[r2SCAN-D4//rev-vdW-DF2] sublimation Zr2(C7H17N2O)2(OiPr)6(s) → Zr2(C7H17N2O)2(OiPr)6(g) (C7H17N2O has SMILES CN(C)CC([O-])CN(C)C), molecular crystal in C2/c with Z = 4 in the primitive cell, ordered approximant of a disordered structure (remark: the same calculation in rev-vdW-DF2 missed its lab check on differences between like compounds): energy of sublimation in the static-lattice approximation = 163.5 kJ mol⁻¹, latent heat of sublimation at 298 K, estimated by subtracting 2RT from the static energy = 158.6 kJ mol⁻¹, D4 vdW part of the vibrationless sublimation energy = 117.2 kJ mol⁻¹
[DFT (r2SCAN)] rhombohedral perovskite AlLaO3, substitutional Ga on the La site: nearest-neighbour Ga–O distance, charge state -2 = 2.65 Å, off-center displacement of Ga (charge state -2) = 0.01 Å
[HSE06 on r2SCAN geometries] amorphous InGaZnO_x (In/Ga/Zn molar ratio 5/1/6), O atom (bonded to 2 In and 1 Zn; 3.10 Å from the defect) at an O vacancy with one H 2.5 Å away (charge -1; as H on metal; the missing O was bonded to 3 In; the metals nearest to the vacant site are In at 1.9 Å, In at 2.2 Å, In at 2.4 Å, In at 2.5 Å and Ga at 3.6 Å) (remark: such values missed their lab check; a learned potential made the glass; it may ionize in a larger cell; metals trap two of the electrons, and in HSE06 such forms are almost never as stable as charge +1; includes a lasting rearrangement of the glass): nuclear quadrupole coupling constant C_Q of ¹⁷O = 5.17 MHz
[r2SCAN-D4//ωB97X-D3(BJ)] gas-phase dissociative ionization e⁻ + Hf(NHMe)(NMe2)3 → Hf(NHMe)(NMe2)2 + NMe2⁺ (rearranged) + 2 e⁻ (remark: not checked against measurements): thermochemical threshold at 0 K = 9.79 eV
[DD-RSH-CAM] 2H-MoSe2 in P63/mmc, Pb on Mo's site (remark: this charge state isn't settled): nearest-neighbour Pb–Se distance, charge state -3 = 2.69 Å, off-center displacement of Pb (charge state -3) = 0.11 Å
[r2SCAN+rVV10 with HSE06 band edges] cristobalite-like GeSe2 in I-42d, #122, substitutional Au on the Ge site: zero-phonon line energy E_ZPL for capture of an electron by the defect with charge 0 = 1.68 eV, reorganisation energy λ for electron capture by a centre of charge 0 = 0.17 eV, avg. phonon energy (e⁻ capture at q = 0) = 23 meV, HR factor S, lower limit (e⁻ capture, charge state 0) = 7.4, classical NMP barrier (e⁻ capture, initial charge state 0) = 3.40 eV, FWHM at room temperature of the luminescence from electron capture by a centre of charge 0 = 0.23 eV
[HSE06 ΔSCF on r2SCAN geometries] MgO in Fm-3m, Li on Mg's site next to Sc on Mg's site, charge 0, atom: Li with 6 O at 2.09 to 2.24 Å, part of the defect (remark: such values missed their lab check, which had only other elements): Li 1s BE shift referenced to the lithium-on-magnesium defect with charge -1 = 0.44 eV
[r2SCAN+rVV10] HCOOH on bare, buckled-dimer Si0.5Ge0.5(100) with p(2×2) periodicity, molecularly adsorbed at 0.82 per nm² (remark: one random arrangement of the alloy): shortest O(adsorbate)-Si(surface) bond length = 1.83 Å, largest adsorption-induced change in O-H bond length = 0.081 Å, largest adsorption-induced change in C-O bond length = -0.067 Å, largest adsorption-induced change in C-H bond length = -0.007 Å
[rev-vdW-DF2] the reaction NH* → H* + N* on Ir(100) (remark: not checked against measurements): reaction energy relative to isolated adsorbed species, without coadsorbate interactions = 0.27 eV
[G0W0@ωB97X-D3(BJ)//ωB97X-D3(BJ)] gaseous GeMe2(OH)2, name: dihydroxydimethylgermane: binding energy of occupied level 1, counted from the highest, with levels of like energy grouped = 10.8 eV, binding energy of occupied level 2, counted from the highest, with levels of like energy grouped = 11.4 eV, binding energy of occupied level 3, counted from the highest, with levels of like energy grouped = 12.8 eV, binding energy of occupied level 4, counted from the highest, with levels of like energy grouped = 14.2 eV, binding energy of occupied level 5, counted from the highest, with levels of like energy grouped = 14.3 eV, binding energy of occupied level 6, counted from the highest, with levels of like energy grouped = 14.6 eV
[r2SCAN+rVV10] EtSH adsorbed on chlorinated α-Al2O3(0001), with 5.1 terminal Cl and 5.1 bridging OH per nm², molecularly adsorbed at 0.73 per nm²: E_def,surf = 0.42 eV, E(adsorbate in adsorbed geometry) − E(relaxed free adsorbate) = 0.01 eV, interaction energy of the deformed adsorbate and surface = -1.05 eV, nonlocal dispersion contribution to the adsorption energy = -0.32 eV
[binary-encounter-Bethe (BEB) theory on G0W0 levels//ωB97X-D3(BJ)] gaseous CrO2Cl2, name: dichlorodioxochromium (remark: not checked against measurements): Maxwellian EII rate coefficient at kT_e = 2 eV = 1.3e-16 m³/s, Maxwellian EII rate coefficient at kT_e = 3 eV = 1.5e-15 m³/s, Maxwellian EII rate coefficient at kT_e = 5 eV = 1.2e-14 m³/s, Maxwellian EII rate coefficient at kT_e = 10 eV = 7.5e-14 m³/s